First-principles data

| crystal | space group | theory | result |
|---|---|---|---|
| MoO(OH) | #11 | r²SCAN+U | lowest Γ-point optical phonon frequency across both magnetic orders 133 cm-1; Γ-point spin-phonon shift 75 cm-1 |
| TiRuO4 | Cmmm | DFT (r2SCAN) | lowest Γ-point optical phonon frequency across both magnetic orders -99 cm-1 |
| ZnMo2O4 (zinc molybdenum oxide) | #227 | r²SCAN+U | lowest Γ-point optical phonon frequency across both magnetic orders 139 cm-1; Γ-point spin-phonon shift 110 cm-1 |
| VWCl6 (vanadium tungsten chloride) | #162 | r²SCAN+U+rVV10 | lowest Γ-point optical phonon frequency across both magnetic orders -69 cm-1 |
| LiCuF4 (lithium copper fluoride) | #14 | DFT (r2SCAN) | lowest Γ-point optical phonon frequency across both magnetic orders 37 cm-1; Γ-point spin-phonon shift 37 cm-1 |